Simulation summary

crystal & symmetry & case & functional & result \\
\hline
cubic Ba$_{24}$W$_7$O$_{48}$S & Fm$\bar{3}$m & - & r2SCAN meta-GGA & density 6.57 g/cm³; energy above competing phases 134 meV/atom; cohesive energy 5.81 eV/atom \\
LaCo3Si2 & Imma & - & r2SCAN meta-GGA & shear modulus 100 GPa; Young's modulus 249 GPa \\
Zr2Si & I4/mcm & (111) surface & DFT (PBEsol) & surface energy 2.30 J/m² \\
tetragonal Ag$_{15}$Ti & P4/mmm & - & r2SCAN meta-GGA & density 9.98 g/cm³; cohesive energy 2.94 eV/atom; states at Fermi level 0.386 per eV per atom \\